tetragonal BaPbIrGe2 (I4mm) by DFT-LDA -> volume 22.7 Å³ per atom
monoclinic Ca2Y3TiO8 (Cm) by DFT (r2SCAN) -> volume 13.2 Å³ per atom